compound; symmetry; system; theory; result
Ca4TaNbO9; P3c1; -; r²SCAN; average electron effective mass 3.33 m_e
gamma′-TiCo3; -; ε_biax = +1.5% in the (110) plane; LDA+SOC; total magnetic moment per atom 0.12 Bohr magnetons per atom